DFT results

At the rev-vdW-DF2//r²SCAN+rVV10 level, the reaction RuO3(OH)* + H2 → RuHO2(OH)2* on amorphous HfO2 with 6.7 OH per nm², carrying the product of O-H* + RuO4 → O-RuO3(OH)* (A = 1.19 nm² per cell) (remark: not checked against measurements; its electronic state is in doubt; one patch of a glass that a learned potential made; other bonds change too) shows an activation barrier (from the adsorbed state) of 2.00 eV and a transition-state energy (relative to the separated reactants) of 1.88 eV.

According to r²SCAN+rVV10, the reaction BCl3(g) + H* → BCl2* + HCl(g) (exchange with a surface group; the two bonds swap partners) at a surface Si atom at a step's edge on stepped Si(001)-2x1:H surface, SB steps, no rebonding at the edge (A = 4.73 nm² per surface cell) (remark: not checked against measurements) has an activation barrier (from the adsorbed state) of 1.97 eV, a transition-state energy (relative to the separated reactants) of 1.67 eV, a reverse barrier (from the adsorbed products) of 1.26 eV and an overall barrier (largest rise from any state to a later one, desorption included) of 1.97 eV.

At the RPBE//r²SCAN+rVV10 level, the reaction GeH2(g) + H* → GeH3* (insertion in a surface bond) at a surface Ge atom next to Si on H-covered Si(001)-2×1 (2.36 nm² cell) (remark: not checked against measurements) shows an activation barrier (from the adsorbed state) of 0.00 eV, a transition-state energy (relative to the separated reactants) of -0.39 eV and a reverse barrier of 1.39 eV.

At the r²SCAN+rVV10 level, the etch step (*N)2TiF2 + H2O(g) → (*N)TiF2(OH) + *NH (H2O breaking the Ti-N back bond; once the site has reacted with 1 HF; Ti in place of the reacting Si atom; the site also has a dative bond to *NH2) on β-Si3N4(0001) with 6.0 NH2 and 6.0 NH per nm² (1.50 nm² cell) (remark: this method missed its lab check on barriers) shows an activation barrier (from the adsorbed state) of 0.49 eV, a transition-state energy (relative to the separated reactants) of -0.05 eV and a reverse barrier of 0.27 eV.